| crystal | case | method | remark | Eb = [n E_adatom/slab − E_cluster/slab − (n − 1) E_slab]/n [eV] | energy required to detach a single atom from the cluster onto the bare surface as an isolated adatom [eV] | mean adsorption energy per atom relative to free atoms (positive = exothermic) [eV] |
|---|---|---|---|---|---|---|
| a 2-atom Mg cluster on monolayer 1T-PtSe2 | lowest form found, unreacted with the surface | HSE06+D3(BJ)//r²SCAN+rVV10 | the same calculation in r2SCAN+rVV10 missed its lab check | 0.05 | 0.11 | 0.96 |